DFT results

the reaction Rh(C2H4)2(acac)* → Rh(C2H4)2* + acac* on Rh(111) precovered with 10.2 O per nm², 1.57 nm² cell, acac: acetylacetonate / harmonic transition-state theory on optB88-vdW//rev-vdW-DF2 (remark: the same calculation in rev-vdW-DF2 missed its lab check on clean surfaces' barriers; includes a transfer of charge that depends on the cell, and is probably overstated; may be too fast, as any rise to the separated fragments isn't counted) / base-10 logarithm of the forward reaction rate constant in s⁻¹ at 200 °C -4.0 / base-10 logarithm of the forward reaction rate constant in s⁻¹ at 300 °C -0.9 / base-10 logarithm of the forward reaction rate constant in s⁻¹ at 400 °C 1.3
Ir(CH2CHCH2)3(a) → Ir(CH2CHCH2)2(CH2CHCH)(a) + H(a) on the Ir(100) facet / harmonic transition-state theory on optB88-vdW//rev-vdW-DF2 (remark: the same calculation in rev-vdW-DF2 missed its lab check on barriers) / base-10 logarithm of the forward reaction rate constant in s⁻¹ at 200 °C 8.5 / base-10 logarithm of the forward reaction rate constant in s⁻¹ at 300 °C 9.4 / base-10 logarithm of the forward reaction rate constant in s⁻¹ at 400 °C 10.1 / common logarithm of the rate constant of the back reaction in s⁻¹ per site, at 300 °C and unit coverages -22.7 / reactive sticking coefficient at 300 °C (log10) 0.0
reaction MoO2(acac)2* → MoO(acac)2* + O* on Mo(321) precovered with 5.4 CH3 per nm², 1.67 nm² cell, acac: acetylacetonate / harmonic transition-state theory on r²SCAN+rVV10//rev-vdW-DF2 (remark: the same calculation in rev-vdW-DF2 missed its lab check on clean surfaces' barriers; the layer rearranges into a higher form than its reference, and a lower one may exist; the barrier may be far too high, as the path may not begin at the reactant's lowest pose; the search may have missed a lower arrangement of the layer; may be too fast, as any rise to the separated fragments isn't counted) / base-10 logarithm of the forward reaction rate constant in s⁻¹ at 200 °C -4.8 / base-10 logarithm of the forward reaction rate constant in s⁻¹ at 300 °C -1.6 / base-10 logarithm of the forward reaction rate constant in s⁻¹ at 400 °C 0.7
reaction Ru(dmbd)(CO)3* → Ru(CH3C(CH2)C(CH2)CH2)(CO)3* + H* on Ru(10-15) precovered with 5.9 CO per nm², 1.69 nm² cell, dmbd: 2,3-dimethylbutadiene / harmonic transition-state theory on r²SCAN+rVV10//rev-vdW-DF2 (remark: the same calculation in rev-vdW-DF2 missed its lab check on clean surfaces' barriers; may be too fast, as any rise to the separated fragments isn't counted) / base-10 logarithm of the forward reaction rate constant in s⁻¹ at 200 °C 9.9 / base-10 logarithm of the forward reaction rate constant in s⁻¹ at 300 °C 10.4 / base-10 logarithm of the forward reaction rate constant in s⁻¹ at 400 °C 10.7